First-principles data

Within HSE06, a B dopant on a C site (B_C) (site 1 of 3) in titanium molybdenum carbide Ti4MoC5 in R-3m (1/20 substitution) is found to have a ΔE_sub of 1.3 eV.
The (110) surface of IrNiGe2 in Pmc21 (9.1 Å film) was studied in LDA (VWN), where its DOS within ~0.2 eV of E_F equals 0.486 states/eV per atom.
Bi substituting for Sn in VSnO2 in R-3m (1 in 7) was studied in PBEsol, where its ΔE_sub equals 0.8 eV.
Within HISS, a (10-11)-oriented surface of manganese germanide Mn3Ge in P6_3/mmc (slab thickness = 15.0 Å) is found to have a total magnetic moment per atom of 2.7 μ_B/atom.
Within PBEsol, the neutral Br vacancy (V_Br) in Zn2PBr in P-4m2 (32 atoms/cell) is found to have a total spin moment m_s of the cell of 0.926 μB and a highest spin magnetic moment among all atomic sites of 0.024 μB.
Within PBEsol, VGa2 in Fddd is found to have an atomic volume of 17 Å^3/atom.
Within r2SCAN, Al2SbBi(1 1 0) in I-42d (slab thickness = 17.7 Å) is found to have a calculated smallest valence-to-conduction band gap at the same k-point of 1.238 eV.
Within PET-OMat-S (machine-learned potential), Hf3Ta3ZrV2 in R3 is found to have an atomic volume of 19 Å^3/atom.
Within PBEsol, a (110) surface slab of W2IrRh intermetallic (ca. 8 Å thick, outermost rhodium exchanged for cobalt) (remark: doubtful) is found to have a highest spin magnetic moment among all atomic sites of 0.450 μB.
Within TASK, a neutral Y antisite on the Au site (Y_Au) (site 2 of 2) in YRhAu2 intermetallic in I-4m2 (32 atoms/cell) is found to have a DOS within ~0.4 eV of E_F of 0.347 states/eV per atom.
The neutral Si vacancy (V_Si) (site 3 of 6) in SnSi3C2Ge2 in Pm (32 atoms/cell) was studied in GFN1-xTB (tight binding), where its DOS within ~0.4 eV of E_F equals 0.212 states/eV per atom.
the barium niobium rhodium oxide BaNbRhO6 in P312 was studied in LDA, where its total magnetic moment per atom equals 0.2 μ_B/atom.